First-principles data

C diffusion along the coincidence interface of Cu(111) with β-Si3N4(0001) (9:1 coincidence cell, rotation angle 0°, Si3N4 strained by -0.3% and -0.3%) was studied in RPBE (remark: the same calculation in r2SCAN missed its lab check; an idealized interface), where its ΔE_seg (reference: most stable solute site in bulk Cu, negative = segregation favored) equals -0.98 eV.

The reaction Cu(acac)2 → Cu(acac)* + acac* (dissociative adsorption) on adsorbate-free W(110) (cell cross-section 1.13 nm² parallel to the surface) was studied in RPBE//r2SCAN+rVV10 (remark: r2SCAN+rVV10 missed its lab check on barriers; a higher saddle may lie on the way; a lower path may exist; crowded by its periodic images; the saddle covers only a later part of the step), where its activation energy from the adsorbed state equals -0.06 eV, its ETS − E(separated reactants) equals -1.33 eV and its effective energy barrier (largest climb from any state to any later state on the path) equals 0.00 eV.

Within r2SCAN meta-GGA, diffusion of B along the Rh(111)–α-quartz SiO2(0001) coincidence boundary, SiO2 being O-terminated (13:4 coincidence cell, rotation angle 13.9°, SiO2 strained by -1.5% and -1.5%) (remark: this method missed its lab check; an idealized interface; metastable, as the host can rebuild around the defect; some host atoms leave their sites in the lowest form) is found to have a ΔE_seg (reference: most stable solute site in bulk Rh, negative = segregation favored) of -2.73 eV.

Within optB88-vdW//rev-vdW-DF2, Al(CH3CH(CH2)CH3)3 adsorbed on Al-terminated RuAl(100) precovered with 1.9 tmm per nm² (1.61 nm² cell, tmm: trimethylenemethane) (remark: the same calculation in rev-vdW-DF2 missed its lab check on clean surfaces; it binds differently on the clean surface) is found to have an adsorption energy penalty vs. the clean surface (positive = weaker binding) of 0.56 eV.

Within HSE06 hybrid DFT, a defect pair of substitutional In and substitutional Sb in diamond-cubic Ge (charge-state-specific ground-state geometry) is found to have a hydrostatic strain-induced shift in formation energy for charge state q = 0 at ΔV/V = -1.5% of 152 meV, a hydrostatic strain-induced shift in formation energy for charge state q = 0 at ΔV/V = +1.5% of -147 meV, a change in defect formation energy at -2% biaxial strain in the (001) plane, most favorable orientation, charge state 0 of 262 meV, a change in defect formation energy at +2% biaxial strain in the (001) plane, most favorable orientation, charge state 0 of -257 meV, an E_form(ε = -1%) − E_form(ε = 0), uniaxial σ ∥ [110], q = 0, lowest-energy orientation of 60 meV and an E_form(ε = +1%) − E_form(ε = 0), uniaxial σ ∥ [110], q = 0, lowest-energy orientation of -67 meV.

the product complex of the gas-phase ligand exchange Zr(CH3)Cl3 + Al(CH3)3 → Zr(CH3)2Cl2 + Al(CH3)2Cl (singlet) was studied in PBE0-D3(BJ)//ωB97X-D3(BJ) (remark: not checked against measurements), where its relative enthalpy ΔH at 298 K (isolated reactants taken as zero) equals -63.5 kJ mol⁻¹.

Within ωB97X-D3(BJ), the pre-reaction complex of the gas-phase ligand exchange TaH3I2 + BH3 → TaH4I + BH2I (multiplicity: singlet) is found to have a B–I distance (bond formed in the reaction) of 4.09 Å and a MBO of the B–I bond that forms in the reaction of 0.00.

an O dangling bond (backed by one Si) near the interface of SiO2 on 3C-SiC(001) (3.6 Å into the amorphous SiO2 from interface 1, Fermi level at the VBM of 3C-SiC, against H2 molecules) was studied in HSE06 hybrid DFT (remark: one site in one model; its depth differs with its charge; not checked against measurements), where its formation energy of the charge state -1 defect from the hydrogen-passivated site equals 4.56 eV.